tetragonal Zr₃MoRh₂ [P4/mmm] by mBEEF -> density of states within about 0.2 eV of the Fermi energy 0.622 states/eV per atom
tetragonal BaPtSi₃ [I4mm] by SevenNet-0 (machine-learned potential) -> highest phonon frequency at q = 0 for the cell used in the calculation 306.5 1/cm
cubic Ti₄PdPt₃Ge₄ [P4̄3m] by PET-OMat-S (machine-learned potential) -> bulk modulus B 151 GPa
LaCu2Ga3 [P6/mmm] by HSE06 hybrid DFT (remark: without LO-TO splitting) -> maximum zone-center phonon frequency (no LO-TO splitting) 242 1/cm
tetragonal ordered Nb₀.₇₅Ta₀.₂₅Mo [P4/mmm] by HSE06 hybrid DFT -> density of states within about 0.2 eV of the Fermi energy 0.532 states/eV per atom
trigonal Sn₂S₂SeTe [P3m1], uniaxial strain ε = -1% along [11̄00] by vdW-DF-cx -> V/N 25.7 Å^3/atom
trigonal Cd₅HgS₆ [P31m] by PET-OMat-S (machine-learned potential) -> formation energy -0.56 eV per atom
GaAlBi2 [R3m] by DFT (PBEsol) (remark: without LO-TO splitting) -> maximum zone-center phonon frequency (no LO-TO splitting) 282 1/cm